Calculated properties

ZnIr2Sc3 [P4/mmm], neutral Ir on the Zn site (Ir(Zn)), 24-atom supercell, elemental reference states by GGA-PBEsol → formation enthalpy -1.1 eV
Pb3SnSe2Te2 [R3m], neutral Sn-on-Se antisite (next to 6 Pb), 32-atom cell, from the pure elements by LDA (remark: doubtful) → formation enthalpy 2.2 eV
AlZr4As [P4/mcc], neutral Zr monovacancy (V(Zr)), 24-atom supercell, elemental reference states by PET-OMAD-S (machine-learned potential) → formation enthalpy 3.0 eV
GaMn8Zr3 [P3m1], neutral Zr monovacancy (V(Zr)) (next to 12 Mn and 4 Zr), 36-atom supercell, elemental reference states by GGA-PBEsol (remark: doubtful) → formation enthalpy 3.6 eV
Pd2ZrSi2 [I4/mmm], neutral Zr monovacancy (V(Zr)), 25-atom supercell, elemental reference states by PET-MAD-S 1.6 (machine-learned potential) → formation enthalpy 3.3 eV
Cs2IrF6 [Fm-3m], neutral Ir vacancy, 36-atom cell, from the pure elements by GGA-PBEsol → formation enthalpy 7.3 eV
Cd3S2Se [Immm], neutral Cd vacancy (site 1 of 2), 30-atom cell, from the pure elements by r²SCAN → formation enthalpy 2.9 eV
MnAu7In2Sb2 [I4/mmm], neutral In vacancy, 24-atom cell, from the pure elements by GGA-PBEsol (remark: not the ground state) → formation enthalpy 1.3 eV